Simulation summary

With r2SCAN+SOC, we obtain for the (110) face of intermetallic ScZrPtPd (F-43m) (9.3 Å thick layer) (remark: doubtful: it includes the strain energy of another functional's geometry) a surface energy of 1.31 J/m2.